Compound	Space group	Case	Theory	Remark	Result
Sn3PbGe2Si2	C2	-	HISS	doubtful: it includes the strain energy of another functional's geometry	mixing energy relative to Sn2GeSi and Pb2GeSi in the I212121 structure 1.338 meV atom⁻¹
Si3C	P-4m2	-	PBEsol+D3(BJ)	doubtful	unscreened plasma frequency along c 1.877 eV; c-axis resistivity–mean free path product 71.14 10⁻¹⁶ Ω m²
TiLi2K2Se4	C222	-	DFT (r2SCAN)	-	V/N 27.2 A^3/atom
BaSb2Te4	R-3m	-	DD-RSH-CAM	-	calculated smallest direct gap 0.654 eV
Au2InSb	R-3m	ε_[1-100] = +2.4%, uniaxial	PET-OMat-S (machine-learned potential)	-	E_strained − E_unstrained -0.143 meV atom⁻¹; σ (uniaxial, tension positive) -0.030 GPa
TiVS3Se	Cm	-	rVV10	-	formation energy per atom -1.11 eV per atom
ordered Sn0.75Si0.25STe	P1	-	HSE06+D3(BJ)	-	calculated band gap 1.59 eV
ordered GeS1.75Te0.25	Pm	-	rVV10	-	density of states within about 0.4 eV of the Fermi energy 0.249 states/eV per atom